Calculated properties

We ran RPA+rSE@PBEsol//r2SCAN+rVV10 on MoF6 on the hydroxylated (-111) facet of monoclinic-phase HfO2 bearing both terminal (2.3 nm⁻²) and bridging (2.3 nm⁻²) OH (molecular adsorbate, areal density 0.76 nm⁻²) (remark: not checked against measurements; partly dissociated, with a bond stretched by over 18%) and found that its adsorption energy (negative if bound) is -2.44 eV.
When EtSH adsorbed on fluorinated β-Ga2O3(010), with 2.9 terminal F and 8.7 bridging F per nm² (molecular adsorbate, areal density 0.73 nm⁻²) is calculated with RPBE-D3//r2SCAN+rVV10 (remark: not checked against measurements; the surface is metastable, as it has a lower form; a bond of the surface opens), the adsorption energy (negative if bound) is -1.40 eV.
We ran RPBE//rev-vdW-DF2 on Ru(PhEt)(chd) adsorbed on Ru(0001) precovered with 10.1 H per nm² (1.59 nm² cell, PhEt: ethylbenzene, chd: 1,3-cyclohexadiene) (remark: the same calculation in rev-vdW-DF2 missed its lab check on clean surfaces; the search may have missed a lower arrangement of the layer) and found that its adsorption energy (negative if bound) is 0.78 eV and its change in adsorption energy from the clean surface (positive if weaker) is 0.39 eV.
We ran vdW-DF2 on 3-hexyne adsorbed on bare Mo(110) (coverage 0.89 per nm², intact) (remark: the same calculation in r2SCAN+rVV10 missed its lab check) and found that its adsorption energy (negative if bound) is -2.73 eV.
When HNMe2 adsorbed on Si(100)-(2×1), with one Cl on each dimer atom (molecular adsorbate, areal density 0.85 nm⁻²) is calculated with RPBE-D3//r2SCAN+rVV10 (remark: not checked against measurements), the adsorption energy (negative if bound) is -0.25 eV.
We ran RPBE-D3//r2SCAN+rVV10 on B2H6 adsorption on hydroxylated hexagonal La2O3(0001), OH coverage 10.0 nm⁻² (molecular adsorbate, areal density 0.83 nm⁻²) (remark: not checked against measurements; one of several forms of this termination; the surface is metastable, as it has a lower form; at best metastable, as a reacted form is lower in r2SCAN+rVV10) and found that its adsorption energy (negative if bound) is -0.39 eV.
We ran r2SCAN+rVV10 on GaMe3 adsorbed on TiN(111), with a full layer of O in the places of the next N, and H on one O in three (molecular adsorbate, areal density 1.08 nm⁻²) (remark: not checked against measurements; an idealized termination) and found that its adsorption energy (negative if bound) is -1.16 eV.
When WF6 adsorbed on amorphous Al2O3 with 7.2 F per nm² (molecular adsorbate, areal density 0.90 nm⁻²) is calculated with HSE06-D3//r2SCAN+rVV10 (remark: not checked against measurements; one small patch, and a learned potential made the glass; the surface is metastable, as it has a lower form; a bond of the surface opens), the adsorption energy (negative if bound) is -1.90 eV.
We ran RPBE-D3//r2SCAN+rVV10 on AlMe3 adsorbed on fluorinated anatase TiO2(101), with 5.2 terminal F and 5.2 bridging F per nm² (molecular adsorbate, areal density 0.86 nm⁻²) (remark: not checked against measurements; its spin isn't that in which it was relaxed; the gap nearly closes, so it's sensitive to the cell and method; counts from the monomer, though the vapour can be largely dimers; at best metastable, as a reacted form is lower in r2SCAN+rVV10) and found that its adsorption energy (negative if bound) is -0.68 eV.
When Si(OMe)4 adsorbed on α-cristobalite SiO2(101) with 4.9 single silanols per nm² (molecular adsorbate, areal density 0.61 nm⁻²) is calculated with r2SCAN+rVV10 (remark: this method missed its lab check), the adsorption energy (negative if bound) is -1.02 eV.
When benzotriazole adsorbed on bare RuO2(110) (molecular adsorbate, areal density 0.85 nm⁻²) is calculated with r2SCAN+rVV10 (remark: this method missed its lab check; the slab's magnetism is unchecked; the slab's magnetism is probably much exaggerated; at best metastable, as a reacted form is lower in r2SCAN+rVV10), the adsorption energy (negative if bound) is -2.24 eV.
We ran optB88-vdW//rev-vdW-DF2 on CH2CHI/Rh(111) (remark: the same calculation in rev-vdW-DF2 missed its lab check; some starts fell apart, so it may be short-lived) and found that its adsorption energy (negative if bound) is -2.00 eV and its formation energy (against CH4(g), HI(g) and H2(g)) is 0.82 eV.
When IrF5 adsorbed on the Al/Ir-terminated IrAl(110) surface is calculated with rev-vdW-DF2 (remark: this method missed its lab check; some starts fell apart, so it may be short-lived), the adsorption energy (negative if bound) is -5.98 eV and the formation energy (against Ir(s), HF(g) and H2(g)) is 0.34 eV.
When Al(CH3)3 adsorbed on Al-terminated RuAl(100) precovered with 2.8 CH3 per nm² (1.07 nm² cell) is calculated with r2SCAN+rVV10//rev-vdW-DF2 (remark: the same calculation in rev-vdW-DF2 missed its lab check on clean surfaces), the adsorption energy (negative if bound) is -1.86 eV and the change in adsorption energy from the clean surface (positive if weaker) is -0.15 eV.
We ran rev-vdW-DF2 on CH3 adsorbed on the Al-terminated (001) face of θ-CuAl2 after nitrogen preadsorption to 8.2 atoms per nm² (in-plane cell area 1.46 nm²) (remark: this method missed its lab check on clean surfaces; the surface itself rearranges; the search may have missed a lower arrangement of the layer; may include a further rebuilding of the surface) and found that its adsorption energy (negative if bound) is -2.34 eV and its change in adsorption energy from the clean surface (positive if weaker) is -0.06 eV.
We ran r2SCAN+rVV10 on aniline on the clean Ti(0001) surface (molecular adsorbate, areal density 0.84 nm⁻²) (remark: this method missed its lab check; the slab's magnetism is unchecked; the slab's magnetism is probably much exaggerated) and found that its adsorption energy (negative if bound) is -4.08 eV.